Computed values

Compound & Space group & Case & Method & Remark & Result \\
\hline
HgZn$_{3}$S$_{3}$Te(11-20) & P3m1 & 8.0 Å thick film & HSE06 hybrid DFT & - & mean distance to the nearest neighbour 2.358 Å; distance between the film's outermost nuclei 7.043 Å; shortest distance between two atoms 2.249 Å \\
CuZn$_{3}$Ga(010) & Cmcm & 11.5 Å thick film & r2SCAN meta-GGA & - & mean distance to the nearest neighbour 2.507 Å; distance between the film's outermost nuclei 9.767 Å; shortest distance between two atoms 2.441 Å \\
InGaPSb(010) & Cm & 10.6 Å thick film & r2SCAN meta-GGA & - & electron affinity 4.0 eV \\
SrAg$_{3}$Se$_{3}$ & R-3 & Au$_{\mathrm{Ag}}$, 1 in every 12 substituted & rev-vdW-DF2 & doubtful: it includes the strain energy of another functional's geometry & substitution energy 0.4 eV \\
Zn4SSe2Te & R3m & As substituting for S, 1 in 4 & DFT-LDA & doubtful & net spin moment of the cell 0.378 μB; largest spin moment on one atom 0.057 μB \\
Y$_{2}$Ni$_{3}$Cu(10-10) & P6$_{3}$/mmc & 13.2 Å thick film & r2SCAN meta-GGA & - & mean distance to the nearest neighbour 2.582 Å; distance between the film's outermost nuclei 12.12 Å; shortest distance between two atoms 2.384 Å \\
NdCuSi & P63/mmc & (11-20) surface, 4.1 Å film & DFT (PBEsol) & - & surface energy 1.4 J/m2 \\
ZnTiO3 & P-1 & (001) surface, 10.0 Å film & DFT-LDA & - & electron affinity 4.7 eV \\
Sr$_{5}$IrSnN$_{2}$ & P4/mmm & Ir$_{\mathrm{Sn}}^{0}$, supercell size: 36 atoms & BLYP & not the ground state & density of states within about 0.4 eV of the Fermi level 0.630 states/eV per atom; spin polarisation near the Fermi level -4.88 %; net spin moment of the cell 6.851 μB; largest spin moment on one atom 0.768 μB \\
CaAuAs(11-20) & P-6m2 & 15.2 Å thick film & r2SCAN meta-GGA & - & work function 3.8 eV \\
MoCo$_{3}$ & I4/mmm & - & DFT (PBEsol) & - & density of states within about 0.4 eV of the Fermi level 1.139 states/eV per atom; spin polarisation near the Fermi level -15.76 %; largest spin moment on one atom 0.958 μB \\
Fe$_{4}$Co$_{3}$ & R-3m & - & r2SCAN+rVV10 & - & volume 11 Å³/atom \\
WCo$_{5}$Pt$_{6}$(010) & Cmmm & 11.3 Å thick film & HSE06 hybrid DFT & doubtful: it includes the strain energy of another functional's geometry & surface energy 2.0 J/m2 \\
Zn$_{2}$Ge$_{3}$O$_{8}$(100) & C2/m & 4.8 Å thick film & DFT-LDA & - & ionization energy 6.7 eV \\
Mg$_{2}$TiPd$_{9}$ & P4/mmm & Sc$_{\mathrm{Ti}}$, 1 in every 4 substituted & HSE06 hybrid DFT & - & substitution energy -0.8 eV \\
Y$_{4}$HfC$_{3}$N$_{2}$ & Cm & - & HSE06 hybrid DFT & - & density of states within about 0.4 eV of the Fermi level 0.388 states/eV per atom \\
CaPt$_{2}$O$_{4}$ & P4$_{2}$/mmc & - & r2SCAN meta-GGA & - & lattice constant a 5.706 Å; lattice constant c 5.670 Å \\
ScB$_{4}$(100) & P4/mbm & 6.9 Å thick film & SevenNet-0 (machine-learned potential) & - & surface energy 2.0 J/m2 \\
Y$_{2}$Sc$_{3}$In$_{3}$N$_{8}$ & Cmm2 & V$_{\mathrm{Sc}}^{0}$ (site 1 of 2), 32-atom supercell, referenced to the pure elements & r2SCAN meta-GGA & - & defect formation energy 9.1 eV \\
PdNi$_{5}$PtGe$_{4}$ & P3m1 & In$_{\mathrm{Ge}}$ (8-fold site), 1 in every 12 substituted & SG4 & - & density of states within about 0.4 eV of the Fermi level 0.551 states/eV per atom \\
ZnFePO$_{5}$ & P-1 & - & HISS & - & computed widest gap near the Fermi level 4.464 eV; computed gap between filled and empty levels 4.464 eV; largest spin moment on one atom 4.172 μB \\
NaVF$_{4}$ & P2$_{1}$/c & - & HSE06 hybrid DFT & - & energy of formation -3.3 eV/atom \\
Ta$_{3}$Mo$_{3}$C$_{4}$ & P4mm & - & PET-OMat-S (machine-learned potential) & without LO-TO splitting & top optical phonon 666 cm-1 \\
In3PSb2 & P-3m1 & (11-20) surface, 8.0 Å film & HISS & - & computed band gap 0.0 eV \\